Simulation summary

According to PBEsol ΔSCF on r2SCAN geometries, a B monovacancy (V_B) in c-BN (charge -3, atom: B with 4 N at 1.46 to 1.62 Å, 2.5 Å from the defect) (remark: such values missed their lab check, which had only other elements) has a core-level B 1s binding-energy shift (relative to the perfect crystal) of -2.29 eV.

At the r2SCAN-D4//ωB97X-D3(BJ) level, electron-attachment-induced OCH2CF3 loss from gas-phase GeCl3(OCH2CF3) giving GeCl3⁻ (remark: not checked against measurements) shows a thermochemical threshold energy at 0 K of -0.35 eV.

According to r2SCAN ΔSCF on r2SCAN+rVV10 geometries, an O atom (in a molecule with no bond to the surface; bonded to H and C; accepting 2 H bonds from O, donating an H bond to O) of intact adsorbed iPrOH on (101) surface of α-cristobalite SiO2 with a single-silanol density of 4.9 nm⁻² (coverage = 0.61/nm2) (remark: its lab check passed, but had no case like this) has a core-level O 1s binding energy (from the vacuum level of the adsorbate-free surface, calibrated to one measured line) of 538.63 eV, a core-level O 1s binding-energy shift (relative to the substrate's own line) of 0.65 eV, an initial-state part of the O 1s shift (relative to the substrate's own line) of 0.52 eV and a final-state (screening) part of the O 1s shift (relative to the substrate's own line) of 0.13 eV.

At the transition-state theory on HSE06-D3(BJ)//r2SCAN+rVV10 level, the reaction [I]* + Hf(NMe2)4 → NMe2* + [I]Hf(NMe2)3 (Hf(NMe2)4 = tetrakis(dimethylamido)hafnium) at a full inhibitor layer of iodoethane (bound by EtI → C2H5* + I*; 1.7 per nm²) on a-HfO2 slab with 6.7 surface OH per nm² (lateral cell area 1.19 nm², under 10 Pa of gas) (remark: not checked against measurements; crowded by its periodic images; from a constrained structure, not a true saddle; one patch of a glass that a learned potential made; other bonds change too; the adsorbed product is only the whole precursor, with a bridging ligand; the constraint may raise the top; with estimated vibrations) shows a log10 of the net rate per site in s⁻¹, ignoring competing reactions (150 °C) of -4.9, a log10 of the net rate per site in s⁻¹, ignoring competing reactions (250 °C) of -5.4 and a log10 of the net rate per site in s⁻¹, ignoring competing reactions (350 °C) of -5.8.

According to r2SCAN, Sn-doped In2O3 (Ia-3, 6.25% of In sites substituted, 1.9×10²¹ cm⁻³) (periodic supercell, dopant charge state q = 0, site next to 6 O, undoped r2SCAN cell parameters, site point group -3, SOC not included) (remark: not checked against measurements; another form is close in energy, and other methods may prefer it) has a Fermi level above the conduction band edge of 1.703 eV.

At the r2SCAN+rVV10 level, the Mo/o-Hf0.5Zr0.5O2/Mo stack in short circuit ((001)-oriented Pca2_1 film, (110)-oriented metal) (8 cation planes thick, ordered alloy, bcc Mo strained to fit the film, abrupt single-domain model, polarization counted from cubic fluorite, with La in place of all the outermost cations and 1/2 O removed for each outermost cation at its top interface, at the top electrode) (remark: this method missed its lab check; includes any change in the interface's bonding) shows a change in the electron barrier on polarization switching (pointing away from the electrode minus toward it) of 0.77 eV, a change in the electron barrier on polarization switching (pointing away from the electrode minus toward it, scaled to a thick film) of 0.85 eV and an effective screening length of 0.069 Å.

At the PBE0-D3(BJ)/SMD//B3LYP-D4 level, HF-induced splitting of Si(OSiH3)(OH)2-OSiH3 (SiO2 model cluster) at its Si–O bond under aqueous conditions (1 further explicit water, etchant at 1 mol/L, associative path) (remark: this method missed its lab check) shows a Gibbs energy barrier at 25 °C (largest rise from the reactants or any minimum reached first) of 82.7 kJ/mol and a log10 of the Eyring rate per bond in s⁻¹ (25 °C, 1 mol/L of etchant) of -1.7.

At the harmonic transition-state theory on rev-vdW-DF2 level, the reaction CHCO* → CHC* + O* on Mo(321) (remark: this method missed its lab check on barriers) shows a log10 of the forward rate constant in s⁻¹ (200 °C) of 9.7, a log10 of the forward rate constant in s⁻¹ (300 °C) of 10.3, a log10 of the forward rate constant in s⁻¹ (400 °C) of 10.8 and a log10 of the backward rate constant in s⁻¹ (300 °C, per site at unit coverages) of -4.5.

According to r2SCAN-D4//ωB97X-D3(BJ), the gas-phase dissociative ionization e⁻ + CF3OCF=CF2 → CF3OCCF2 + F⁺ + 2 e⁻ (parent molecule: perfluoro(methyl vinyl ether)) has a thermochemical threshold energy at 0 K of 22.65 eV.

According to RPBE, an adsorbed Cu monomer on S-modified Rh(111) (¼ ML S) (remark: the same calculation in r2SCAN+rVV10 missed its lab check on metal adatoms; the added element's arrangement is assumed) has an adsorption energy from the free atom (negative if bound) of -2.440 eV.

At the ωB97M-V//ωB97X-D3(BJ) level, the gas-phase dissociation Co(O)H2⁻ → CoH2 + O⁻ (remark: not checked against measurements; unsure, as CCSD(T) disagrees; the double hybrid and the other functionals disagree; a ground state's spin is unsure) shows a dissociation energy at 0 K of 3.86 eV.

At the r2SCAN level, the C-doped (21-31) twin boundary in hcp Ru (interstitially segregated, 1.07 solute atoms per square nanometre) shows a shortest C-Ru distance of 2.02 Å, a Bader charge of the C solute of -0.82 e and an expansion normal to the boundary, relative to the clean one of 0.04 Å.

According to BEEF-vdW on rev-vdW-DF2 geometries, an ordered monolayer of the phosphonic acid C8H19O3P (R-PO(OH)2 → RPO3* + H2, R = octyl) on bare Co(0001) (3.17 molecules per nm², 1 per cell) (remark: not checked against measurements) has a reaction energy per molecule (from the uncoated surface and the gas, negative if favourable) of -1.27 eV and a work function of the uncoated surface of 5.14 eV.

According to r2SCAN+rVV10, rock salt Al0.67Sc0.33N with Ge on 6.25% of the cation sites and compensating vacancies on 2.08% of the cation sites (stress-free, one quasi-random Al28Sc16Ge3N48 cell) has an effective coordination number of N of 5.6 and a mean bond length of N of 2.092 Å.

At the ωB97M-V//ωB97X-D3(BJ) level, the gas-phase dissociation MoOCl(OiPr) → MoO(OiPr) + Cl (remark: not checked against measurements) shows a bond dissociation energy at 0 K of 4.37 eV.

At the transition-state theory on rev-vdW-DF2//r2SCAN+rVV10 level, the reaction Ru(EtCp)2 → C14H17Ru* + H* (by C-H scission; Ru(EtCp)2 = bis(ethylcyclopentadienyl)ruthenium) at a full inhibitor layer of butanal (bound by butanal → C4H7O* + ½ H2; 4.0 per nm²) on bare (110) face of tungsten (lateral cell area 1.48 nm², under 10 Pa of gas) (remark: not checked against measurements; assumes that the H is carried off; with estimated vibrations) shows a log10 of the net rate per site in s⁻¹, ignoring competing reactions (150 °C) of -18.5, a log10 of the net rate per site in s⁻¹, ignoring competing reactions (250 °C) of -15.3 and a log10 of the net rate per site in s⁻¹, ignoring competing reactions (350 °C) of -13.1.

According to r2SCAN, an O atom (bonded to 1 In, 1 Ga and 1 Zn at 1.82 to 2.19 Å) in amorphous InGaZnO4 of low density (4.75 g/cm³) (defect-free, quenched sample 1) (remark: such values missed their lab check; a learned potential made the glass) has a quadrupole coupling C_Q of ¹⁷O of 5.23 MHz and a field-gradient asymmetry η of 0.26.

According to r2SCAN on r2SCAN+rVV10 geometries, a surface Ir atom (bonded to 9 Ir, and to O of the adsorbate; 1.2 Å below the adsorbate-free surface's top heavy atom) beside intact adsorbed acetic acid on O-covered Ir(111) (0.25 ML, fcc sites, 2×2) (coverage = 0.98/nm2) (remark: at best metastable, as a reacted form is lower) has a Bader charge of Ir (ground state) of 0.17 e and a Bader charge of Ir (with the core hole, counting its charge) of 0.00 e.

According to r2SCAN, an In atom (bonded to 4 O; to 5 O without the defect; 2.47 Å from the defect) at an O vacancy (charge +2; the missing O was bonded to 2 In and 2 Zn; nearest metals In at 2.2 Å, Zn at 2.3 Å, Zn at 2.4 Å, In at 2.5 Å and In at 3.4 Å) in amorphous oxide with a metal composition of In:Ga:Zn = 4:2:3 (remark: not checked against measurements; a learned potential made the glass; without the cell's charged background, about 0.2 eV higher per unit of positive charge; with the core hole its sign may differ) has an initial-state In 1s binding-energy shift (relative to its element's mean in the defect-free film) of 0.32 eV and an initial-state In 1s binding-energy shift (relative to the same atom without the defect) of 0.47 eV.

According to r2SCAN, tetragonal (P42/nmc) Hf0.5Zr0.5O2 with Si on 6.25% of the cation sites (clamped to the polar phase's (111) plane at -3% biaxial strain, in its own lowest orientation, one quasi-random Hf15Zr15Si2O64 cell) (remark: the same calculation in r2SCAN+rVV10 missed its lab check; the monoclinic phase is strongly distorted; the tetragonal cell is distorted, and is tetragonal only on average) has an energy relative to the monoclinic film of -32.1 meV per formula unit.

According to ωB97M-V//ωB97X-D3(BJ), the O-loss channel forming TiF2⁻ in DEA to gaseous TiOF2 (remark: not checked against measurements; unsure, as CCSD(T) disagrees) has a thermochemical threshold energy at 0 K of 5.43 eV.

At the PBEsol level, randomly distributed Sc vacancies in cubic Al-Sc compound Al3Sc (Pm-3m, no. 221) (concentration 23% on the scandium sublattice, 5.8 per 100 sites overall) shows a typical distance from Sc to the nearest Sc of 4.01 Å, a typical distance from Sc to the nearest Al of 2.84 Å and a typical distance from Al to the nearest Al of 2.79 Å.

According to scalar-relativistic ωB97M-V, an isolated Co⁰–Cd⁰ atom pair (pair energy minus the sum of the isolated-atom energies, lowest state found) (remark: not checked against measurements) has an interaction energy (2.2 Å apart) of 0.636 eV and an interaction energy (2.4 Å apart) of 0.152 eV.

According to r2SCAN+rVV10, CF2 on GaN(0001) terminated by a 3:1 mix of OH and H2O on the top Ga atoms (molecular adsorption, coverage 0.95 nm⁻²) (remark: the slab has an unscreened polarization field; the surface is metastable, as it has a lower form; at best metastable, as a reacted form is lower in r2SCAN+rVV10) has a net Bader charge on the adsorbate of -0.16 e and a vacuum level shift on adsorption of 0.54 eV.